Calculated properties

Ti_S defect in a free-standing 1T-HfS2 monolayer by hybrid DFT (HSE06) (remark: the same atoms are lower as another defect; such sites, shapes and spins missed their lab check) → Bader charge of the Ti atom (charge +1) 0.72 e, distance from the Ti atom to its nearest neighbour, S (charge 0) 2.46 Å, height of the Ti atom above the sheet's outer atomic plane (charge 0) 0.61 Å, Bader charge of the Ti atom (charge 0) 0.70 e, distance from the Ti atom to its nearest neighbour, S (charge -1) 2.45 Å, height of the Ti atom above the sheet's outer atomic plane (charge -1) 0.63 Å